orthorhombic La₅RuGe₂ (Pbam) | DFT-r2SCAN | Ge quadrupolar coupling constant C_Q (absolute value): 15.9 MHz | highest NQR transition frequency for Ge: 2.64 MHz
tetragonal Sc₂CuAg (P4/mmm) | DFT-r2SCAN | Cu quadrupolar coupling constant C_Q (absolute value): 4.00 MHz | highest NQR transition frequency for Cu: 2.00 MHz | Ag-site V_zz: -2.08 ×10²¹ V/m² | EFG asymmetry parameter η at the Ag site: 0.00